Computed values

According to rVV10, a neutral vacancy on the K sublattice (V<sub>K</sub>) in orthorhombic KCsSb<sub>3</sub> [Fmmm] (supercell size: 30 atoms) (remark: doubtful) has a total magnetization of the cell of 0.004 Bohr magnetons and a largest single-site spin moment (m<sub>max</sub>) of 0.000 Bohr magnetons.
According to SOGGA, Y4HfTiIr2Si4 [I-42m] (remark: doubtful) has an electronic DOS in a window of about ±0.4 eV centered on the Fermi energy of 0.808 states/eV per atom and a largest single-site spin moment (m<sub>max</sub>) of 0.000 Bohr magnetons.
According to r²SCAN+D4, tetragonal CuAg (110) [P4/mmm] (slab thickness = 8.2 Å) has a calculated bandgap of 0.00 eV.
At the r2SCAN meta-GGA level, Ge replacing Ga (Ge<sub>Ga</sub>) (site 2 of 2) in orthorhombic ordered Ga<sub>0.375</sub>Al<sub>0.625</sub>As [Pmm2] (substituted fraction x = 1/6) shows a lattice constant a of 4.034 Å, a unit-cell parameter b of 8.043 Å, a lattice constant c of 11.35 Å, a mean dopant–neighbour distance over the 4 closest atoms of 2.522 Å and a change in cell volume per atom of 0.779 %.
According to r2SCAN meta-GGA, Ta at a substitutional site (Ta<sub>Pd</sub>) in cubic Pd [Fm-3m] (6.25% Ta substitution) has an electronic DOS in a window of about ±0.4 eV centered on the Fermi energy of 1.162 states/eV per atom.
At the HSE06 hybrid DFT level, tetragonal Mn<sub>2</sub>GeSe<sub>4</sub> (101) [I-42m] (slab thickness = 5.1 Å) (remark: not the ground state; doubtful: this k-mesh is coarse for a metal) shows a VBM depth below vacuum of 6.27 eV.
At the SevenNet-l3i5 (machine-learned potential) level, monoclinic Ag<sub>2</sub>Cr<sub>2</sub>SbS<sub>6</sub> [C2/m] shows a volume of 23.0 Å³/atom.
At the HSE06 hybrid DFT level, orthorhombic CrW<sub>3</sub>B<sub>4</sub> (010) [Imm2] (slab thickness = 7.7 Å) shows a calculated bandgap of 0.00 eV.